crystal, symmetry, system, functional, remark, E_vac − E_CBM [eV], experiment
CsCl-type TlI, Pm-3m, "(110) surface, 8.9 Å film", LDA, -, 4.14, TlI (Cmcm): electron affinity = 3 eV
PbPTe3, "R-3, rhombohedral", "2D form, 2-layer slab", rev-vdW-DF2, -, 4.35, -
CdHgZnTe3, Imm2, "(010) surface, 11.4 Å film", HSE06@PBE, -, 3.95, -
WMoSe4, Cm, "sheet, 2 layers", PBE0@PBE, doubtful, 3.22, -